Computed values

formula & symmetry & functional & remark & computed absorption onset relative to the band gap [eV] & lowest photon energy with direct absorption coefficient α_dir ≥ 10 μm⁻¹ [eV] & α at 589 nm (direct transitions only) [per μm] & ideal PCE at 0.5 μm absorber thickness (direct transitions only) [%] \\
\hline
Mn3Si2Se6 & P-31c & r2SCAN shifted to the HSE06 gap & - & 0.44 & 3.08 & 0.00 & 8.6 \\
TlBS2 & R-3m & r2SCAN shifted to the HSE06 gap & - & 0.17 & 2.98 & 0.00 & 8.6 \\
rubidium lithium vanadium chloride (RbLiVCl6) & P312 & r2SCAN+U+rVV10 shifted to the HSE06 gap & - & 0.01 & 3.08 & 0.00 & 10.3 \\
rubidium vanadium selenide (Rb4VSe4) & P42/nmc & r2SCAN+rVV10 shifted to the HSE06 gap & - & 0.06 & 3.09 & 0.66 & 12.7 \\
lead bismuth selenide (Pb2Bi2Se5) & P-3m1 & r2SCAN shifted to the HSE06 gap+SOC & - & 0.19 & 1.18 & 58 & 5.7 \\
BiHgTeI & P3m1 & r2SCAN shifted to the HSE06 gap+SOC & - & 0.08 & 1.44 & 30 & 14.9 \\
barium zirconium sulfide (Ba2Zr3S8) & C2/m & r2SCAN+rVV10 shifted to the HSE06 gap & - & 0.19 & 2.78 & 0.00 & 10.3 \\
AgHg3SbO6 & R-3c & r2SCAN shifted to the HSE06 gap & - & 1.03 & 3.66 & 0.00 & 5.8 \\
cesium dysprosium copper sulfide (CsDy2Cu3S5) & Cmcm & r2SCAN shifted to the HSE06 gap & 4f levels left out & 0.33 & 3.05 & 0.00 & 8.6 \\
Fr4CdAs2 & R-3m & r2SCAN+rVV10 shifted to the HSE06 gap & - & 0.99 & 2.29 & 7.7 & 9.2 \\
AlSiPo & R-3m & r2SCAN shifted to the HSE06 gap+SOC & - & 0.82 & 2.52 & 3.0 & 13.5 \\
C20H14Co & P-1 & r2SCAN+rVV10 shifted to the HSE06 gap & - & 0.01 & 4.38 & 4.1 & 15.4 \\
Cs3Np2OCl10 & I4/mmm & r2SCAN+rVV10 shifted to the HSE06 gap & - & 0.01 & 1.13 & 0.018 & 13.6 \\
CsIrO4 & C2/c & r2SCAN shifted to the HSE06 gap & - & 0.14 & 3.12 & 2.0 & 16.0 \\
magnesium zinc platinum oxide (MgZnPtO4) & Imma & r2SCAN shifted to the HSE06 gap & - & 0.89 & 4.14 & 0.00 & 0.9 \\
sodium cobalt oxide (Na3Co5O10) & Cm & r2SCAN+U shifted to the HSE06 gap & - & 0.00 & 2.75 & 0.00 & 8.6 \\
lithium calcium gold nitride (LiCa2AuN2) & P42/mnm & r2SCAN shifted to the HSE06 gap & - & 0.18 & 2.26 & 5.6 & 22.3 \\
thallium manganese plutonium chloride (Tl2MnPuCl8) & P2/m & r2SCAN+U+rVV10 shifted to the HSE06 gap & - & 0.05 & 4.81 & 8.5 & 31.1 \\
Hg2MnTe3 & P3m1 & r2SCAN+rVV10 shifted to the HSE06 gap & - & 0.05 & 1.96 & 13 & 22.6 \\
barium silver zirconium sulfide (BaAg2ZrS4) & I222 & r2SCAN+rVV10 shifted to the HSE06 gap & - & 0.31 & 2.96 & 2.9 & 19.3 \\
tin vanadium fluoride (Sn2VF6) & P-3m1 & r2SCAN+U shifted to the HSE06 gap & - & 0.11 & 5.18 & 0.00 & 14.2 \\
C12H11BrN2O2 & P-1 & r2SCAN+rVV10 shifted to the HSE06 gap & - & 0.01 & 3.44 & 0.00 & 1.7 \\
Sn2Se3S & Pmn21 & r2SCAN+rVV10 shifted to the HSE06 gap & - & 0.60 & 2.36 & 3.5 & 17.5 \\
Ce2AcUS8 & Pmmm & r2SCAN shifted to the HSE06 gap & - & 0.08 & 1.98 & 20 & 30.7 \\